Calculated properties

Q: What does r2SCAN+rVV10 give for strontium substituting for barium in BaMnCO3F2 (P63/m) (substitution level 1/6)?
A: The substitution energy is 0.47 eV.

Q: What does r2SCAN meta-GGA give for CaFeO2Cl (100) (C2/m) (4.7-Å-thick slab) (remark: not the ground state)?
A: The density of states within about 0.2 eV of the Fermi level is 0.196 states/eV per atom, the spin polarisation near the Fermi level is -31.57 % and the largest spin moment on one atom is 3.166 μB.

Task: estimate the DFT (PBEsol) result for C substituting for N (next to 2 Hf and 4 Ti) in Hf3TiN4 (P4/mmm) (1 in 16).
Answer: substitution energy 1.42 eV

Q: What does r2SCAN meta-GGA give for germanium substituting for gallium in Y4Cu2ZnGa (R-3m) (substitution level 1/4)?
A: The lattice constant a is 4.971 Å, the lattice constant c is 24.54 Å, the mean distance from the doped site to its 8 nearest neighbours is 3.050 Å and the change in volume per atom is -0.055 %.

Task: estimate the HSE06 hybrid DFT result for a two-dimensional (2D) nanosheet of AlB2N3 (P63/mcm) (number of layers: 2).
Answer: electron affinity 1.43 eV

Task: estimate the HSE06+D3 result for a two-dimensional (2D) nanosheet of Hf2ZrS3Se3 (P31m) (number of layers: 3).
Answer: mean distance to the nearest neighbour 2.578 Å, height between the outermost atoms 15.29 Å and mean spacing of the layers 6.148 Å

Q: What does r2SCAN meta-GGA give for YAgS2 (P212121)?
A: The computed widest gap near the Fermi level is 1.926 eV and the computed gap between filled and empty levels is 1.926 eV.

Q: What does HSE06 hybrid DFT give for a neutral lithium self-interstitial in Li4Sr3Si2N6 (C2/m) (45-atom host supercell)?
A: The computed widest gap near the Fermi level is 2.988 eV and the computed gap between filled and empty levels is 0.000 eV.

Task: estimate the DFT (PBEsol) result for MoRh2 (100) (Pnma) (4.7-Å-thick slab).
Answer: density of states within about 0.2 eV of the Fermi level 1.135 states/eV per atom

Q: What does r2SCAN meta-GGA give for La3Co (100) (Pnma) (3.5-Å-thick slab)?
A: The mean distance to the nearest neighbour is 2.544 Å, the distance between the film's outermost nuclei is 3.626 Å and the shortest distance between two atoms is 2.131 Å.

Task: estimate the DFT (PBEsol) result for Ti3Co2Au3 (P-62m).
Answer: volume 14.6 Å³/atom

Q: What does HSE06 hybrid DFT give for Nb5Mo4Ru (110) (P4/mmm) (9.0-Å-thick slab) (remark: doubtful: it includes the strain energy of another functional's geometry)?
A: The surface energy is 2.86 J/m2.